DFT results

* near-interface Si vacancy, SiO$_{2}$ on relaxed (001) Si$_{0.5}$Ge$_{0.5}$, 8.9 Å into the Si0.5Ge0.5 from interface 2, at a site bonded to 2 Ge + 2 Si: HISS (remark: one site in one model; not converged with the cell's size; the same calculation in HSE06 missed its lab check) spacing of the (q/q−1) and (q+1/q) charge transition levels, U_eff = ε(q/q−1) − ε(q+1/q), at q = 0 0.63 eV, spacing of the (q/q−1) and (q+1/q) charge transition levels, U_eff = ε(q/q−1) − ε(q+1/q), at q = -1 0.11 eV
* near-interface N vacancy in Si$_{3}$N$_{4}$/GaN(1$\bar{1}$00), 1.6 Å into the GaN from interface 2, at a site bonded to 4 Ga: r²SCAN (remark: one site in one model; a charge may be bound only by the small cell; the same calculation in HSE06 missed its lab check) spacing of the (q/q−1) and (q+1/q) charge transition levels, U_eff = ε(q/q−1) − ε(q+1/q), at q = -2 0.09 eV
* O vacancy near the Si(001)/SiO$_{2}$ boundary (model no. 3), 4.2 Å into the amorphous SiO2 from interface 1, at a site bonded to 2 Si: HISS (remark: one site in one model; the same calculation in HSE06 missed its lab check) spacing of the (q/q−1) and (q+1/q) charge transition levels, U_eff = ε(q/q−1) − ε(q+1/q), at q = +1 -2.13 eV
* near-interface O vacancy in a-SiO$_{2}$/β-Ga$_{2}$O$_{3}$(010), 0.4 Å into the amorphous SiO2 from interface 1, at a site bonded to 2 Ga + 1 Si: r²SCAN (remark: one site in one model; not converged with the cell's size; the same calculation in HSE06 missed its lab check) spacing of the (q/q−1) and (q+1/q) charge transition levels, U_eff = ε(q/q−1) − ε(q+1/q), at q = +1 -1.16 eV
* near-interfacial silicon vacancy in a SiO$_{2}$/Si$_{0.75}$Ge$_{0.25}$ heterostructure ((110) orientation, Si$_{0.75}$Ge$_{0.25}$ strained in plane to match silicon), 6.5 Å into the Si0.75Ge0.25 from interface 2, at a site bonded to 2 Ge + 2 Si: r²SCAN (remark: one site in one model; a nearby site is lower; a lower state of another sort isn't counted; the same calculation in HSE06 missed its lab check) spacing of the (q/q−1) and (q+1/q) charge transition levels, U_eff = ε(q/q−1) − ε(q+1/q), at q = -1 0.36 eV
* Si vacancy near the interface of a HfO$_{2}$/SiO$_{2}$ stack on Si(110), 2.8 Å into the Si from interface 1, the upper (110) face of Si against SiO2, at a site bonded to 4 Si: HISS (remark: one site in one model; the same calculation in HSE06 missed its lab check) spacing of the (q/q−1) and (q+1/q) charge transition levels, U_eff = ε(q/q−1) − ε(q+1/q), at q = -1 -0.16 eV
* substitutional Si on the C site near the SiO$_{2}$/4H-SiC(11$\bar{2}$0) interface, 6.8 Å into the 4H-SiC from interface 1, at a site bonded to 4 Si: TASK (remark: one site in one model; the same calculation in HSE06 missed its lab check) spacing of the (q/q−1) and (q+1/q) charge transition levels, U_eff = ε(q/q−1) − ε(q+1/q), at q = +1 0.42 eV
* oxygen interstitial close to the amorphous Al$_{2}$O$_{3}$/amorphous SiO$_{2}$ interface, 4.7 Å into the amorphous Al2O3 from interface 1, bonded to 2 Al + 1 O at charge +1, bonded to 3 Al at charge -2: HSE (remark: one site in one model; includes a wider rearrangement of the stack; the defect moves or rebonds away from this site; not converged with the cell's size; its depth differs with its charge; this method missed its lab check) spacing of the (q/q−1) and (q+1/q) charge transition levels, U_eff = ε(q/q−1) − ε(q+1/q), at q = -1 -0.93 eV
* N substituting for O near the a-Al$_{2}$O$_{3}$/a-InGaZnO$_{4}$ interface, 0.4 Å into the amorphous Al2O3 from interface 2, at a site bonded to 2 Al + 2 In: HSE (remark: one site in one model; includes a wider rearrangement of the stack; not converged with the cell's size; an unsure charge correction; this method missed its lab check) spacing of the (q/q−1) and (q+1/q) charge transition levels, U_eff = ε(q/q−1) − ε(q+1/q), at q = +4 1.01 eV, spacing of the (q/q−1) and (q+1/q) charge transition levels, U_eff = ε(q/q−1) − ε(q+1/q), at q = +3 -0.67 eV
* O vacancy near the interface of Al$_{2}$O$_{3}$/SiO$_{2}$ on the Si(001) substrate, 2.2 Å into the amorphous SiO2 from interface 3, the second interface of SiO2 with Al2O3, at a site bonded to 1 Al + 1 Si: HISS (remark: one site in one model; the same calculation in HSE06 missed its lab check) spacing of the (q/q−1) and (q+1/q) charge transition levels, U_eff = ε(q/q−1) − ε(q+1/q), at q = +1 -1.37 eV
* interstitial H near the Al$_{2}$O$_{3}$/In-terminated InAs(001) interface, 2.0 Å into the InAs from interface 2, the lower cation-terminated (001) face of InAs against Al2O3, bonded to 1 As at charge +1, bonded to 1 In at charge -1: TASK (remark: one site in one model; includes a wider rearrangement of the stack; not converged with the cell's size; the same calculation in HSE06 missed its lab check) spacing of the (q/q−1) and (q+1/q) charge transition levels, U_eff = ε(q/q−1) − ε(q+1/q), at q = 0 -1.18 eV
* single oxygen vacancy near the interface between (100)-oriented orthorhombic HfO$_{2}$ and the amorphous Al$_{2}$O$_{3}$ beneath it, 5.9 Å into the orthorhombic HfO2 from interface 1, at a site bonded to 3 Hf: TASK (remark: one site in one model; the same calculation in HSE06 missed its lab check) spacing of the (q/q−1) and (q+1/q) charge transition levels, U_eff = ε(q/q−1) − ε(q+1/q), at q = 0 1.12 eV, spacing of the (q/q−1) and (q+1/q) charge transition levels, U_eff = ε(q/q−1) − ε(q+1/q), at q = -1 -0.14 eV
* Sn substituting for Ga near the a-Al$_{2}$O$_{3}$/a-InGa$_{3}$Zn$_{2}$O$_{8}$ interface, 0.7 Å into the amorphous InGa3Zn2O8 from interface 1, at a site bonded to 4 O: TASK (remark: one site in one model; includes a wider rearrangement of the stack; not converged with the cell's size; the same calculation in HSE06 missed its lab check) spacing of the (q/q−1) and (q+1/q) charge transition levels, U_eff = ε(q/q−1) − ε(q+1/q), at q = 0 -0.69 eV